First-principles data

Calculations on a neutral silicon vacancy (10-fold site) in Ti₃HfC₂Si₂ [#6] (32-atom cell) with r²SCAN+SOC yield a density of states within about 0.4 eV of the Fermi energy of 0.430 states/eV per atom. Calculations on a neutral titanium-on-palladium antisite defect (site 3 of 5) in SnPd₁₄Ti [#123] (32-atom cell) with vdW-DF3-opt2 yield a density of states within about 0.4 eV of the Fermi energy of 0.891 states/eV per atom. Calculations on gallium incorporated on the indium sublattice in InZr₃C [#63] (1 in 6) with WC yield a density of states within about 0.4 eV of the Fermi energy of 0.687 states/eV per atom. Calculations on SnIrNp [#189] with HSE06 yield a density of states within about 0.4 eV of the Fermi energy of 0.368 states/eV per atom, a spin polarisation near the Fermi level of 56.52 % and a highest spin moment of any atom of 3.119 μ_B. Calculations on a neutral gallium vacancy in GaV₃C₂ [#194] (48-atom cell) with optB86b-vdW yield a density of states within about 0.4 eV of the Fermi energy of 0.583 states/eV per atom. Calculations on arsenic incorporated on the niobium sublattice in D022 niobium trialuminide [#139] (11.1% As) with vdW-DF3-opt1 yield a density of states within about 0.4 eV of the Fermi energy of 0.228 states/eV per atom. With LDA, we obtain for a neutral aluminum-on-yttrium antisite defect (4-fold site) in Al₂InY₅ [#69] (32-atom cell) a density of states within about 0.4 eV of the Fermi energy of 1.094 states/eV per atom. With HSE12s, we obtain for phosphorus incorporated on the nitrogen sublattice (site 1 of 2) in Sc₅N₄ [#166] (25% P) a density of states within about 0.4 eV of the Fermi energy of 0.275 states/eV per atom. With AM05, we obtain for a neutral silver-on-platinum antisite defect (next to 2 Ag, 2 Hf and 8 Pt) in AgPt₆Hf [#123] (32-atom cell) a density of states within about 0.4 eV of the Fermi energy of 0.749 states/eV per atom. With PBEsol, we obtain for MoCuAl2 [P4/mmm] a density of states within about 0.4 eV of the Fermi energy of 0.561 states/eV per atom, a spin polarisation near the Fermi level of 2.88 %, an isotropic shear modulus μ (Hill approximation) of 80.60 GPa, a VRH Young's modulus of 207.4 GPa, an elastic modulus C11 of 221.6 GPa and an elastic modulus C12 of 135.8 GPa. Calculations on aluminum incorporated on the copper sublattice in MnCu₆O₈ [#139] (1 in 12) with r²SCAN yield a density of states within about 0.4 eV of the Fermi energy of 0.217 states/eV per atom. Calculations on the neutral sulfur self-interstitial in NiLa₂S [#63] (32-atom cell) with r²SCAN yield a density of states within about 0.4 eV of the Fermi energy of 0.665 states/eV per atom. Calculations on Cr₄MgS₈ [#166] with r²SCAN+rVV10 yield a density of states within about 0.4 eV of the Fermi energy of 0.418 states/eV per atom, a spin polarisation near the Fermi level of 82.27 % and a highest spin moment of any atom of 2.783 μ_B. Calculations on D019 Co₃W [#194] with HSE12s (remark: doubtful: the cell isn't fully relaxed) yield a density of states within about 0.4 eV of the Fermi energy of 0.409 states/eV per atom, a spin polarisation near the Fermi level of -13.67 % and a highest spin moment of any atom of 2.392 μ_B. With r²SCAN, we obtain for silicon incorporated on the gallium sublattice in Ga₃Ru₂La [#191] (1 in 18) a density of states within about 0.4 eV of the Fermi energy of 0.743 states/eV per atom. With PBEsol, we obtain for chlorine incorporated on the sulfur sublattice in rock-salt lutetium monosulfide [#225] (25% Cl) a density of states within about 0.4 eV of the Fermi energy of 0.481 states/eV per atom. With r²SCAN, we obtain for a neutral La interstitial in LaAg3Zn2 [P6/mmm] (36-atom cell) (remark: doubtful: a label or description may not fit the structure that was computed) a density of states within about 0.4 eV of the Fermi energy of 0.466 states/eV per atom. With vdW-DF-cx, we obtain for MoTiS₂Te₂ [#187] a density of states within about 0.4 eV of the Fermi energy of 0.616 states/eV per atom. Calculations on Zn substituting for Co (next to 4 Co and 8 Ni) in Co3Ni8 [C2/m] (11.1% Zn) with PBEsol yield a density of states within about 0.4 eV of the Fermi energy of 1.258 states/eV per atom, a spin polarisation near the Fermi level of -66.74 %, a M_tot per cell of 28.01 μ_B and a highest spin moment of any atom of 1.734 μ_B. Calculations on hafnium incorporated on the bismuth sublattice in BiY₂O₂ [#139] (1 in 5) with AM05 yield a density of states within about 0.4 eV of the Fermi energy of 0.270 states/eV per atom. Calculations on P substituting for Se (site 4 of 4) in Mo3ReSe8 [Imm2] (1 in 16) with r²SCAN+D3(BJ) yield a density of states within about 0.4 eV of the Fermi energy of 0.192 states/eV per atom. Calculations on Tl₃Ti₅ [#65] with PBEsol yield a density of states within about 0.4 eV of the Fermi energy of 1.258 states/eV per atom, a spin polarisation near the Fermi level of -1.21 % and a highest spin moment of any atom of 0.316 μ_B. Calculations on ULi₂N₂ [#164] with MS-PBEl yield a density of states within about 0.4 eV of the Fermi energy of 0.778 states/eV per atom, a spin polarisation near the Fermi level of 75.75 % and a highest spin moment of any atom of 1.896 μ_B. Calculations on a neutral phosphorus vacancy in RhLa₆P₂S₃ [#12] (36-atom cell) with PBEsol yield a density of states within about 0.4 eV of the Fermi energy of 0.569 states/eV per atom. With PBEsol, we obtain for arsenic incorporated on the nitrogen sublattice (site 2 of 4) in W₄NbCN₄ [#156] (1 in 16) a density of states within about 0.4 eV of the Fermi energy of 0.323 states/eV per atom. Calculations on SnIn₂YSe₄ [#10] with PBEsol yield a density of states within about 0.4 eV of the Fermi energy of 0.331 states/eV per atom. With HSE03, we obtain for NbHf₅TiC₇ [#8] a density of states within about 0.4 eV of the Fermi energy of 0.160 states/eV per atom. With r²SCAN, we obtain for Cr₄FeMgO₈ [#44] a density of states within about 0.4 eV of the Fermi energy of 0.093 states/eV per atom, a spin polarisation near the Fermi level of -98.83 % and a highest spin moment of any atom of 3.534 μ_B. Calculations on Cu₃AsS₄ [#215] with r²SCAN yield a density of states within about 0.4 eV of the Fermi energy of 0.358 states/eV per atom. Calculations on a neutral nickel vacancy in InNiZrSe₃ [#63] (36-atom cell) with PBEsol yield a density of states within about 0.4 eV of the Fermi energy of 0.489 states/eV per atom. Calculations on a neutral zinc-on-yttrium antisite defect (14-fold site) in Zn₂RhY₃ [#123] (24-atom cell) with r²SCAN yield a density of states within about 0.4 eV of the Fermi energy of 0.620 states/eV per atom. With LDA, we obtain for nickel incorporated on the platinum sublattice (14-fold site) in Pt₃Sc₂Ca [#123] (1 in 12) a density of states within about 0.4 eV of the Fermi energy of 0.524 states/eV per atom.